trigonal selenium disulfide (SeS₂) (P3̄m1) / HSE06+D3 / magnetic moment 0.00 μB per atom
orthorhombic CuAlSeS (I2₁2₁2₁) / r2SCAN meta-GGA / magnetic moment 0.00 μB per atom
La3BeTiS7 (P63) / r²SCANh (remark: the magnetic order is undecided) / magnetic moment 0.00 μB per atom
cubic La₃Ag₃Bi₄ (I4̄3d) / HSE06 hybrid DFT / magnetic moment 0.00 μB per atom
hexagonal Mo₂Re₂CN (P6̄m2) / r2SCAN meta-GGA / magnetic moment 0.00 μB per atom
hexagonal AlSi₂ON₃ (P6₃/m) / r2SCAN meta-GGA / magnetic moment 0.00 μB per atom
FeTiN2 (R-3m) / r2SCAN meta-GGA / magnetic moment 0.00 μB per atom
Sr6NiIn2 (P-62m) / DFT (PBEsol) / magnetic moment 0.00 μB per atom
hexagonal tungsten sulfoselenide (WSeS) (P6̄m2) / HSE06+D3 / magnetic moment 0.00 μB per atom
cubic LiPd₂Al₄ (Fd3̄m) / r2SCAN meta-GGA / magnetic moment 0.00 μB per atom
rhombohedral magnesium nitride (Mg₃N₂) (R3m) / r2SCAN meta-GGA / magnetic moment 0.00 μB per atom
rhombohedral La₉Al₅S₂₁ (R3) / r2SCAN meta-GGA / magnetic moment 0.00 μB per atom
tetragonal CsBa₂GeO₄F (I4/mcm) / r2SCAN meta-GGA / magnetic moment 0.00 μB per atom
hexagonal KAu₅ (P6/mmm) / r2SCAN meta-GGA / magnetic moment 0.00 μB per atom
cubic Ra₆ThO₈ (Fm3̄m) / r2SCAN meta-GGA / magnetic moment 0.00 μB per atom
orthorhombic BaAgAlAs₂ (Cccm) / HSE06 hybrid DFT / magnetic moment 0.00 μB per atom
Y3Ga3Al2O12 (Ia-3d) / r2SCAN meta-GGA / magnetic moment 0.00 μB per atom
alpha-P3N5 (C2/c) / r2SCAN meta-GGA / magnetic moment 0.00 μB per atom
triclinic Mg₂Sb₃(BF₄)₄F₉ (P1) / r²SCAN+rVV10 / magnetic moment 0.00 μB per atom
CaYP2 (R-3m) / r2SCAN meta-GGA / magnetic moment 0.00 μB per atom
Cu2Zn3(AsO4)3 (P-1) / r²SCAN+U (remark: the magnetic order is undecided) / magnetic moment 0.05 μB per atom
orthorhombic Zn₇Ga₂₄O₄N₂₆ (Imm2) / r2SCAN meta-GGA / magnetic moment 0.00 μB per atom
hexagonal Re₃Ru₄Pt (P6̄m2) / r2SCAN meta-GGA / magnetic moment 0.00 μB per atom
monoclinic BiSbTe₂Se₂ (Cm) / r²SCAN+rVV10 / magnetic moment 0.00 μB per atom
orthorhombic BaAg₂SnSe₄ (I222) / r2SCAN meta-GGA / magnetic moment 0.00 μB per atom
SbAsTe2Se (R3m) / r²SCAN+rVV10 / magnetic moment 0.00 μB per atom
tetragonal BeTa₂SiO₈ (I4̄m2) / HSE06 hybrid DFT / magnetic moment 0.00 μB per atom
triclinic KYSnS₄ (P1̄) / HSEsol / magnetic moment 0.00 μB per atom
orthorhombic YAl₂N₃ (Cmc2₁) / r2SCAN meta-GGA / magnetic moment 0.00 μB per atom
orthorhombic Pd₅Si₃ (Amm2) / r2SCAN meta-GGA / magnetic moment 0.00 μB per atom
tetragonal bismuth stannate (Bi₂Sn₂O₇) (I4̄2d) / SCAN / magnetic moment 0.00 μB per atom
orthorhombic scandium aluminate (ScAlO₃) (Pna2₁) / r2SCAN meta-GGA / magnetic moment 0.00 μB per atom